1. an O vacancy with added F near the interface of amorphous Al2O3 on amorphous SiO2, 1.2 Å into the amorphous Al2O3 from interface 2: HSE06 (remark: one site in one model; a lower structure may be missing; not checked against measurements) energy to release F to an interstitial site 4.7 Å into amorphous SiO2, Fermi level at the VBM of amorphous Al2O3 2.97 eV, binding energy (positive if bound) relative to interstitial F 4.7 Å into the amorphous SiO2, Fermi level at mid-gap of amorphous Al2O3 2.97 eV